DFT results

compound; symmetry; case; functional; remark; result
Ge2SnF8; C2/m, #12; 2D sheet, 2L; LDA; -; conduction band minimum below the vacuum level 4.02 eV
BiSF; P3m1, #156; 2D sheet, 1-layer-thick film; rev-vdW-DF2; -; formation energy -1.25 eV/atom
CsCo2P2; I4/mmm, #139; (100) surface, 12.7 Å thick film; r2SCAN; doubtful; surface energy γ 0.96 J m-2
Ga2Ge2O7; C2/m, #12; -; r2SCAN; -; formation energy -1.86 eV/atom